Computed values

Within ωB97M-V//ωB97X-D3(BJ), the loss of CO from FeF(CO)3 to give FeF(CO)2 in the gas phase (remark: not checked against measurements; a ground state's spin is unsure) is found to have a bond dissociation energy at 0 K of 0.71 eV.

Within DFT-HSE06, interstitial Fe in HfZrO4 [Pc] (an ordered alloy, in the lowest form on its migration path) (remark: a rival form or path lies close; the supercell may bias an open shell's anisotropy; not checked against measurements) is found to have a lowest principal value of the elastic dipole (positive if it expands the crystal) (charge 0) of 12.7 eV, a middle principal value of the elastic dipole (positive if it expands the crystal) (charge 0) of 14.2 eV and a highest principal value of the elastic dipole (positive if it expands the crystal) (charge 0) of 15.9 eV.

a single Mo atom on unsupported pristine single-layer graphene at 2% equibiaxial tensile strain was studied in HSE06+rVV10 on r2SCAN+rVV10 geometries (remark: the same calculation in r2SCAN+rVV10 missed its lab check), where its binding energy (at its deepest site, against the free atom, positive if bound) equals 0.33 eV and its energy relative to the free atom (at the transition state for passing through) equals 6.36 eV.

An Al atom (in CH3Al; bonded to C, and to 3 Ru of the surface) of reacted AlHMe2 (split into CH4Al (on Ru) and CH3 (on Ru)) on adsorbate-free Ru(0001) (surface coverage 0.99 nm⁻²) was studied in r2SCAN+rVV10 (remark: other products may be lower), where its bond length Al-C equals 1.95 Å, its shortest bond length Al-Ru (to the surface) equals 2.51 Å, its longest bond length Al-Ru (to the surface) equals 2.58 Å and its height above the adsorbate-free surface's top heavy atom equals 2.0 Å.

monolayer SnS2 on monolayer GaS (parallel, AbbA BcA stacking) (stacking listed bottom to top, anions in uppercase, layers strained to a common in-plane lattice constant) was studied in optB86b-vdW (remark: not checked against measurements), where its valence band maximum relative to the vacuum above equals -6.319 eV and its conduction band minimum relative to the vacuum above equals -5.334 eV.

The point defect Er_Ga in ZnInGaO4 (indium gallium zinc oxide) [R3m] (ordered approximant, zero net defect charge) was studied in DFT-PBEsol, where its distance from Er to O (the 3 nearest O) equals 2.09 Å, its stretching force constant between Er and O (the 3 nearest O) equals 11.6 eV/Å², its distance from Er to O (the 4th nearest O) equals 2.16 Å, its stretching force constant between Er and O (the 4th nearest O) equals 6.5 eV/Å², its distance from Er to O (the 5th nearest O) equals 2.17 Å and its stretching force constant between Er and O (the 5th nearest O) equals 6.4 eV/Å².

The C_O–N_O center in monoclinic gallium(III) oxide (charge -1, at a 3-fold site of O, C1 but nearly Cs symmetry, local vibrational mode: the 2nd highest of 2, shared by the defect's C and N) was studied in PBEsol at r2SCAN's lattice (remark: its lab check passed, but had no case like this; may lie within the host's longitudinal optical band), where its harmonic wavenumber equals 855 cm-1.

gaseous Pt(PF3) (name: (trifluorophosphine)platinum) was studied in ωB97M-V without VV10//ωB97X-D3(BJ), where its dipole moment equals 2.54 D.